Computed values

Crystal	Symmetry	Theory	Surface energy per unit area [J m-2]
Ti2TaC3(010) surface	Pnma	r2SCAN meta-GGA	1.73